First-principles data

Formula & Space group & measured & Theory & K$_{0}$ [GPa] \\
\hline
ordered Hf$_{0.5}$Ti$_{0.5}$N & #187 & - & PET-MAD-S 1.6 (machine-learned potential) & 234 \\
Ni$_{4}$Pd & #71 & - & EAM (force field) & 155 \\
Rh & #225 & bulk modulus = 275 GPa (fcc) & LDA & 320 \\
ordered AlAs$_{0.75}$Sb$_{0.25}$ & #25 & - & PET-OMat-S (machine-learned potential) & 62 \\
Al2TaNbO8 & Imm2 & - & PET-OMat-S (machine-learned potential) & 206 \\
scheelite-type TlTcO$_{4}$ & - & - & SevenNet-0 (machine-learned potential) & 21 \\
SnHfS$_{2}$Se$_{2}$ & #156 & - & PBE+D3(BJ) & 35 \\
Y$_{2}$CoSn$_{8}$ & #123 & - & PBE & 63 \\
ordered Mg$_{0.5}$Zn$_{0.5}$Br$_{2}$ & #10 & - & MACE-MPA-0+D3(BJ) (machine-learned potential) & 24 \\
PdMg & #123 & - & PBEsol & 107 \\
Cs$_{2}$HfBr$_{3}$I$_{3}$ & #160 & - & SevenNet-l3i5 (machine-learned potential) & 7 \\
ST12 Ge & - & bulk modulus = 76 GPa (Ge-III, st12, pressure derivative fixed at 5, compression) & vdW-DF-cx & 63 \\